Calculated properties

According to HISS + one-dimensional multiphonon theory with HSE06 coupling, a defect pair of a hydrogen interstitial defect and an oxygen vacancy in HZO (Pc) (on the O site with 2 Hf + 1 Zr neighbours at a mean 2.11 Å, net spin 1 μB at charge +2 and 0 μB at charge +1, in a metastable form at charge +1) (remark: one charge is never the lowest (negative U); the pair isn't bound at some charges; other routes probably dominate; such values missed their lab check badly, and real capture can be far faster) has a direct multiphonon electron capture cross-section at room temperature, charge state +2 of 2.8e-15 cm².